We ran GGA-PBEsol on a (110)-oriented surface of SiGeO₄ (C222₁) (10.0 Å thick film) (remark: doubtful: the cells may differ in a second way, such as a distortion that only some of them made, so their differences needn't come from the stated change) and found that its surface energy is 0.99 J/m².